Computed values

CaSn₂Se₃ (#164) by HSE06 → volume 27.3 A^3/atom
MgCdGe2P4 (R3m), 2 + 2 superlattice by r2SCAN → volume 22.8 A^3/atom
zeta-Fe2N-type ditungsten carbide by PBEsol → volume 12.3 A^3/atom
NiPdAl (#127), (1,1) superlattice by HSE12s → volume 13.4 A^3/atom
Ti4Co (I4/m) by SG4 → volume 14.9 A^3/atom
CsAg₂IBrCl (#59), (2,2) superlattice by SevenNet-l3i5 (machine-learned potential) → volume 38.8 A^3/atom
Ga₄P₂SbAs (#8), (1,1) superlattice by AM05 → volume 23.2 A^3/atom
Zn₂Hg₄TeSSe₄ (#8), (2,2) superlattice by r2SCAN → volume 27.5 A^3/atom
MoP2 (Cmc21) by r2SCAN → volume 14.8 A^3/atom
Fe₄Ti₂SiGe (#123), (1,1) superlattice by HSE06 → volume 11.4 A^3/atom
ZrSe (#63) by r2SCAN → volume 20.0 A^3/atom
BaSrMg₂Co₂Ga₄ (#123), (1,1) superlattice by MACE-MPA-0 (machine-learned potential) → volume 21.9 A^3/atom
ZrHfSi₂ (#31) by PBEsol → volume 17.0 A^3/atom
Co₂NiCuAl₄ (#25) by HSE06 → volume 11.7 A^3/atom
SrCaCo4Ga4 (P2/c), 2 + 2 superlattice by r2SCAN → volume 17.6 A^3/atom
NiSnN2 (I-42d) by LAK → volume 13.3 A^3/atom
SrCaF4 (P4/mmm), 3 + 3 superlattice by PBEsol → volume 14.6 A^3/atom
ScCuSi (#194) by r2SCAN → volume 15.9 A^3/atom
Rb₂Pb₂AsBi (#156) by vdW-DF → volume 42.5 A^3/atom
TiCo₂AsP (#156), (3,3) superlattice by SevenNet-l3i5 (machine-learned potential) → volume 14.0 A^3/atom
TaNbMo₈ (#83), (1,1) superlattice by PBEsol → volume 15.7 A^3/atom
SnGeO₄ (#119) by SevenNet-l3i5 (machine-learned potential) → volume 12.6 A^3/atom
Sr₃CaCuAgSb₂ (#6), (2,2) superlattice by PBEsol → volume 28.4 A^3/atom
TaRh (#51) by HSE06 → volume 15.6 A^3/atom